First-principles data

At the ωB97X-D3(BJ) level, gaseous CaCl⁻ (singlet, anion of: calcium monochloride) shows a Hirshfeld charge on the Ca atom of -0.47 e and a Hirshfeld charge on the Cl atom of -0.53 e. According to LC-ωPBE-D3(BJ)/SMD//B3LYP-D4 with no outer waters, the aqueous conversion of [Cu(C2H3O3)(H2O)4]⁺ (octahedral, doublet, ligand bound by 1 alcohol OH and 1 carboxyl O, protonated at coordinated alcohol O) to [Cu(C2H3O3)(H2O)3]⁺ (square pyramidal, doublet, ligand bound by 1 alcohol OH and 1 carboxyl O, protonated at coordinated alcohol O) (balanced by liquid water; ligand, in any protonation state: glycolate) (remark: not checked against measurements) has a standard Gibbs energy change at 25 °C of -5.7 kJ/mol. At the PBEsol level, a substitutional In impurity at the Ge site (In_Ge) in rutile germania (space group P42/mnm) (charge state -1) shows a distance from In to O (the 6 nearest O) of 2.07 Å and a stretching force constant between In and O (the 6 nearest O) of 9.8 eV/Å². At the r2SCAN+rVV10 level, wurtzite-type AlN with lutetium substituted on 8.33% of the cation sites ((0001)-oriented film at +2% biaxial strain, single Al44Lu4N48 special quasirandom structure) shows a mean Born effective charge of Al (perpendicular to c) of 2.56 e, a mean Born effective charge of Al (along c) of 2.74 e, a mean Born effective charge of Lu (perpendicular to c) of 2.80 e, a mean Born effective charge of Lu (along c) of 3.20 e, a mean Born effective charge of N (perpendicular to c) of -2.58 e and a mean Born effective charge of N (along c) of -2.78 e. According to a collision-limit estimate on PBE0-D3(BJ) with Lindemann falloff, the gas-phase reaction Rh(EtCp)(CO)2 → Rh(CO)2 + EtCp (remark: not checked against measurements) has a log10 of an upper bound on the rate constant in s⁻¹ (300 °C, in 100 Pa of N2) of -11.9. At the transition-state theory on r2SCAN+rVV10 level, the reaction [CH3O3S]* + MoO2Cl2 → Cl* + [CH3O3S]MoO2Cl at a full inhibitor layer of methanesulfonic acid (bound by MeSO3H + OH* → CH3SO3* + H2O; 3.4 per nm²), less one molecule per cell, on amorphous SiO2 surface with an OH density of 4.1 nm⁻² (1.45 nm² surface unit cell, gas-phase pressure of 10 Pa) (remark: not checked against measurements; one patch of a glass that a learned potential made; the slab has a lower form; with estimated vibrations) shows a log10 of the prefactor of the reaction from the adsorbed state in s⁻¹ (400 °C) of 11.6 and a log10 of the rate constant of the reaction from the adsorbed state in s⁻¹ (400 °C) of 0.9. According to r2SCAN, C (space group Fd-3m) (in tension along [221], other stresses relaxed) has a volume change (at 1% tensile strain) of 0.9 %, a volume change (at 2.5% tensile strain) of 2.3 %, a volume change (at 5% tensile strain) of 4.5 %, a volume change (at 7.5% tensile strain) of 6.8 %, a volume change (at 10% tensile strain) of 9.1 % and a volume change (at 12.5% tensile strain) of 11.3 %. According to TASK on r2SCAN+rVV10 geometries, the Mo/o-Hf0.5Zr0.5O2/Mo stack in short circuit ((001)-oriented Pca2_1 film, (110)-oriented metal) (8 cation planes thick, ordered alloy, bcc Mo strained to fit the film, abrupt single-domain model, polarization counted from cubic fluorite, with Ta in place of all the outermost cations and 1/2 O added for each outermost cation at its top interface, polarized away from the top interface) (remark: the same calculation in HSE06 missed its lab check) has an electron barrier (interface that the polarization points away from) of 2.39 eV, an electron barrier (interface that the polarization points toward) of 1.79 eV, a hole barrier (interface that the polarization points away from) of 2.97 eV and a hole barrier (interface that the polarization points toward) of 3.57 eV. At the CCSD(T)//PBE0-D3(BJ) level, the gas-phase reaction PH2I → PH + HI (remark: not checked against measurements) shows a reaction enthalpy at 298 K of 229.9 kJ/mol. At the harmonic transition-state theory on r2SCAN+rVV10//rev-vdW-DF2 level, the surface reaction cyclo[C(CC)CCHCCHCH](ads) → cyclo[C(CC)CCCCHCH](ads) + H(ads) on Ru(10-11) (remark: the same calculation in rev-vdW-DF2 missed its lab check on barriers) shows a log10 of the forward rate constant in s⁻¹ (200 °C) of 3.7, a log10 of the forward rate constant in s⁻¹ (300 °C) of 5.4, a log10 of the forward rate constant in s⁻¹ (400 °C) of 6.6 and a log10 of the backward rate constant in s⁻¹ (300 °C, per site at unit coverages) of 6.2. At the LAK on r2SCAN geometries level, a Ga atom (bonded to 4 O; 3.40 Å from the defect) at an O vacancy (charge 0; the missing O was bonded to 1 In and 2 Ga; nearest metals In at 1.1 Å, Ga at 1.5 Å, Ga at 3.2 Å, Ga at 3.3 Å and Ga at 3.4 Å) in amorphous In-Ga-Zn oxide (In:Ga:Zn = 1:4:1) (remark: such values missed their lab check; a learned potential made the glass; includes a lasting rearrangement of the glass) shows a quadrupole coupling C_Q of ⁷¹Ga of 16.6 MHz. According to RPBE//rev-vdW-DF2, the reaction Pt(MeCp)(CH3)3(g) + SiH2I2(g) → PtSi(s) + cyclo[C(CH2)CHCHCHCH](g) + 3/2 C2H4(g) + 2 H2(g) + 2 HI(g) (remark: this method missed its lab check, putting depositions too far uphill) has an electronic reaction energy of 1.27 eV, a reaction free energy with each gas at 1 bar (200 °C) of -1.98 eV, a reaction free energy with each gas at 1 bar (300 °C) of -2.54 eV and a reaction free energy with each gas at 1 bar (400 °C) of -3.10 eV. At the DD-r2SCAN level, an interstitial Zn atom (Zn_i) in Ge (germanium) (most stable geometry for each charge state) (remark: one charge would lose its carrier to a band) shows a transition level above valence band (+2/+1) of -0.04 eV, a pressure coefficient of the transition level's height above the valence band (+2/+1) of 3 meV/GPa and a pressure coefficient of the transition level's depth below the conduction band (+2/+1) of 45 meV/GPa. According to PBEsol ΔSCF on r2SCAN+rVV10 geometries, a surface Ta atom (bonded to H and 10 Ta; level with the adsorbate-free surface's top heavy atom; one of 2 alike) beside reacted H2O (split into OH (on Ta) and H (on Ta)) on bare Ta(110) slab (at a coverage of 0.81/nm²) (remark: other products may be lower) has a core-level Ta 4f7/2 binding energy (from the Fermi level, calibrated to one measured line) of 22.00 eV and a core-level Ta 4f7/2 binding-energy shift (relative to the substrate's own line) of 0.44 eV. At the r2SCAN+rVV10 level, Y- and F-doped o-HfO2 (Pca2₁), Y on 6.25% of cation sites and F on 3.12% of anion sites (fully relaxed, one Hf30Y2O62F2 SQS, uniform switching through the tetragonal P4_2/nmc structure) (remark: not checked against measurements; the tetragonal structure is distorted) shows a switching barrier of 79.9 meV per formula unit, an energy of the reversed state relative to the start, with the dopants left in place of 11.7 meV per formula unit and a spontaneous polarization (half the charge switched along c) of 50.1 μC/cm². According to CCSD(T)//ωB97X-D3(BJ), gas-phase negative ion formation via e⁻ + TeH(SiH3) → Te(SiH3)⁻ + H (remark: not checked against measurements) has a thermochemical threshold energy at 0 K of 0.34 eV. At the harmonic transition-state theory on rev-vdW-DF2 level, formation of cyclo[CH2CH2CH2CH2CH]* and H* from cyclo[CH2CH2CH2CH2CH2]* on the NiAl(110) facet with Al/Ni termination (remark: this method missed its lab check on barriers) shows a log10 of the forward rate constant in s⁻¹ (200 °C) of -0.2, a log10 of the forward rate constant in s⁻¹ (300 °C) of 1.9, a log10 of the forward rate constant in s⁻¹ (400 °C) of 3.4, a log10 of the backward rate constant in s⁻¹ (300 °C, per site at unit coverages) of 7.7 and a log10 of the reaction probability per collision from the gas (300 °C) of -10.4. According to PBE0-D3(BJ)//ωB97X-D3(BJ), the PF3⁺ + Fe + 2e⁻ fragmentation channel of gas-phase Fe(PF3) under electron ionization (remark: not checked against measurements; a ground state's spin is unsure) has a thermochemical threshold energy at 0 K of 11.46 eV. According to rev-vdW-DF2, Ta in place of one W atom 5.1 Å below the Si-terminated tetragonal WSi2(112) surface (remark: this method missed its lab check on pure metals) has a substitution energy (Ta taken from solid Ta, W returned to solid W) of -0.08 eV. According to ωB97M-V//ωB97X-D3(BJ), gaseous AlBrI (name: bromoiodoaluminium) has a Al 3s share of the extra electron's orbital in the relaxed anion of 45 %, a I 5p share of the extra electron's orbital in the relaxed anion of 21 %, a Al 3p share of the extra electron's orbital in the relaxed anion of 17 %, a Br 4p share of the extra electron's orbital in the relaxed anion of 13 % and a root-mean-square radius of the extra electron's orbital in the relaxed anion of 2.3 Å. At the ωB97M-V/SMD//B3LYP-D4 level, the third transition state in the aqueous cleavage of the Si-H bond of Si(OSiH3)2(SiH3)-H (a cluster model of silicon's native oxide) by HF2⁻ (3 further explicit waters, etchant at 1 mol/L, associative path; at this point: Si-H breaks and H transfer) shows a Si-H Wiberg bond order (bond to the leaving group) of 0.18, an intrinsic atomic orbital charge on the central Si of 1.48 e and an intrinsic atomic orbital charge on the leaving H of -0.32 e. At the PW6B95-D3(BJ)//ωB97X-D3(BJ) level, the gas-phase reaction CoCp(CO) + Si(OH)(CH3)(OSiH3)2 → CoH(OSi(CH3)(OSiH3)2)Cp(CO) (second reactant: a molecular model of a silanol beside a methyl; surface modeled: a low-k organosilicate) (remark: not checked against measurements) shows an activation enthalpy at 298 K (from separated reactants, triplet path) of 114.1 kJ/mol. At the ωB97M-V//ωB97X-D3(BJ) level, the reaction PtF5⁺(g) → PtF4⁺(g) + F(g) (remark: not checked against measurements; far from the other functionals) shows a dissociation energy at 0 K of 0.79 eV. At the PBE0-D3(BJ)//ωB97X-D3(BJ) level, SiH3N(CH3)2 + N2H4 → SiH3NHNH2 + HN(CH3)2 (gas-phase protonolysis) (remark: the same calculation in ωB97M-V missed its lab check on activation energies) shows an activation enthalpy at 298 K (from separated reactants, singlet path) of 80.5 kJ/mol. At the ωB97X-D3(BJ) level, gaseous SiCl2(SMe)⁺ (singlet, cation of: dichloro(methanethiolato)silicon) shows a Si-Cl distance (center to ligand) of 1.961 Å, a Si-S distance of 2.012 Å, a Cl-Si-Cl angle of 118 degrees, a smallest Cl-Si-S angle of 119 degrees and a largest Cl-Si-S angle of 123 degrees. At the transition-state theory on rev-vdW-DF2//r2SCAN+rVV10 level, the reaction Ru(EtCp)(dmpd) → Ru(dmpd)* + EtCp* (Ru(EtCp)(dmpd) = (2,4-dimethylpentadienyl)(ethylcyclopentadienyl)ruthenium) at a full inhibitor layer of 3-hexyne (bound by hexyne → C6H9* + ½ H2; 2.8 per nm²) on TiN (100), bare (1.78 nm² surface unit cell, gas-phase pressure of 10 Pa) (remark: not checked against measurements; a surface atom is drawn up, over an unknown barrier; from a constrained structure, not a true saddle; with estimated vibrations) shows a Arrhenius activation energy of the reaction from the adsorbed state (250 °C) of 5.19 eV, a log10 of the rate constant of the reaction from the adsorbed state in s⁻¹ (250 °C) of -36.1 and a log10 of the reaction probability per collision (250 °C) of -49.0. According to r2SCAN+rVV10 with HSE06 band edges, a substitutional Co impurity at the In site (Co_In) in indium aluminum arsenide (In3AlAs4) (space group P-43m) (alloy with ordered site occupancies) (remark: not converged with the cell's size; spin-orbit coupling matters here, and is left out; less sure for a partly filled d or f shell; this method missed its lab check) has a transition level above valence band (0/-1) of 0.22 eV and a transition level below conduction band (0/-1) of 0.82 eV. At the r2SCAN level, an O atom (bonded to 1 In, 1 Ga and 1 Zn; 2.43 Å from the defect) at an O vacancy holding one H (charge -1; as H on metal; the missing O was bonded to 2 In, 1 Ga and 1 Zn; nearest metals Zn at 2.1 Å, Ga at 2.2 Å, In at 2.6 Å, Ga at 3.2 Å and In at 3.2 Å) in low-density amorphous InGaZnO4 (4.75 g/cm³) (remark: such values missed their lab check; a learned potential made the glass; it may ionize in a larger cell; metals trap two of the electrons, and in HSE06 such forms are almost never as stable as charge +1; includes a lasting rearrangement of the glass) shows a quadrupole coupling C_Q of ¹⁷O of 5.05 MHz and a field-gradient asymmetry η of 0.80. According to HSE06 + one-dimensional multiphonon theory, an interstitial H atom (H_i) in HfO2 (hafnia) (space group Pca21) (N↑ − N↓ equivalent to 1 μB at q = 0 and 0 μB at q = -1, higher-lying local minimum at q = 0) (remark: one charge is never the lowest (negative U); other routes probably dominate; near or past the s-wave limit, so it only shows fast capture; such values missed their lab check badly, and real capture can be far faster) has a direct multiphonon capture cross-section at 300 K (hole capture at charge -1) of 7.2e-15 cm², a direct multiphonon capture cross-section at 150 K (hole capture at charge -1) of 6.6e-15 cm², a direct multiphonon capture cross-section at 450 K (hole capture at charge -1) of 9.4e-15 cm², a direct multiphonon capture coefficient at 300 K (hole capture at charge -1) of 4.5e-08 cm³/s and an activation energy of the capture cross-section near 300 K (hole capture at charge -1) of 0.01 eV. At the HISS level, two H at a single O vacancy site in amorphous In Ga Zn oxide with In, Ga and Zn in the atomic ratio 1:2:1 (remark: a learned potential made the glass; not checked against measurements) shows a standard deviation over sites of the reaction energy per H of filling the vacancy from H2 gas (charge 0 when empty and 0 when filled, Fermi level at the conduction band minimum) of 0.12 eV and a standard deviation over sites of the reaction energy per H of filling the vacancy from H2 gas (charge +2 when empty and 0 when filled, Fermi level at the conduction band minimum) of 0.26 eV. At the r2SCAN+rVV10 level, one Mo atom on free-standing monolayer 1H-MoS2 with two S vacancies, one in each face and as close as they can be, at 4% biaxial tension (where it lands) (remark: this method missed its lab check) shows a distance from the sheet's mid-plane of 1.34 Å. At the rev-vdW-DF2 level, the reaction BO* → B* + O* on Al-terminated θ-CuAl2(001) (remark: this method missed its lab check) shows an activation barrier from the adsorbed reactant of 0.71 eV.